Computed values

Q: What does DFT (PBEsol) give for interstitial Ti in 4H-SiC (space group P63mc) (4H polytype, charge +2, 2 unpaired electrons) (remark: from a small supercell, whose images affect the defect strongly; the force constants are rough)?
A: The smallest eigenvalue of the on-site force-constant matrix of Ti is 23.8 eV/Å², the intermediate principal on-site spring constant k_mid of titanium is 28.2 eV/Å² and the on-site IFC of Ti (stiffest axis) is 28.2 eV/Å².